Simulation summary

Compound  Symmetry  Functional  Real permittivity ε′ at 633 nm  Imaginary part of the relative permittivity at 633 nm
barium strontium gold phosphide BaSrAu2P2  P-3m1  r²SCAN  12  10